We ran DFT-r2SCAN on wurtzite ZnO:Sn with 4.17% cation-site substitution and 4.17% of cation sites vacant for charge compensation (stress-free, one quasi-random Zn44Sn2O48 cell, single domain) (remark: the same calculation in r2SCAN+rVV10 missed its lab check) and found that its piezoelectric strain constant d33 is 20.2 pm/V, its piezoelectric strain constant d31 is -8.0 pm/V, its piezoelectric strain constant d15 is -11.4 pm/V and its substrate-clamped piezoelectric response d33,f along c is 11.06 pm/V. When wurtzite AlN co-doped with Ca (4.17% of cation sites) and Ge (4.17% of cation sites) (stress-free, one quasi-random Al44Ca2Ge2N48 cell, single domain) is calculated with DFT-r2SCAN (remark: the same calculation in r2SCAN+rVV10 missed its lab check), the piezoelectric strain constant d33 is 5.3 pm/V, the piezoelectric strain constant d31 is -2.2 pm/V, the piezoelectric strain constant d15 is -2.9 pm/V and the substrate-clamped piezoelectric response d33,f along c is 3.99 pm/V.